DFT results

At the DFT (r2SCAN) level, Sr2SnS3 (C2/m) shows a V/N of 26.9 A^3/atom.
According to r2SCAN+D3(BJ), ordered Mg1.5Zn0.5SnO3 (P4mm) (pressurized to 4.5 GPa) has a V/N of 13.7 A^3/atom.
According to DFT (PBEsol), Cu6SiO8 (F-43m) has a V/N of 14.8 A^3/atom.
At the PET-OMat-S (machine-learned potential) level, Al5Ga2P6As (R3m) (at 4 GPa) shows a V/N of 20.3 A^3/atom.
According to DFT (PBEsol), Zr6FeMg5 (Immm) has a V/N of 20.5 A^3/atom.
According to MACE-MPA-0 (machine-learned potential), Ti2Pd7 (C2/m) has a V/N of 16.1 A^3/atom.
At the DFT (PBEsol) level, Hf3TaSn2 (P-3m1) shows a V/N of 20.1 A^3/atom.
According to DFT (r2SCAN), Ca2TeSe2 (I4/mmm) has a V/N of 27.8 A^3/atom.